Compound; Symmetry; Case; Functional; Result
Ca₃LaZn₈; P3, no. 143; neutral missing calcium atom (VCa) (next to 1 Ca, 3 La and 12 Zn), pure-element reservoirs, 36-atom supercell; DFT (PBEsol); defect formation energy 1.20 eV
K₂TiO₃; Cmcm, no. 63; -; N12-SX; "calculated widest gap near the Fermi level 5.279 eV; calculated gap between filled and empty levels 5.279 eV"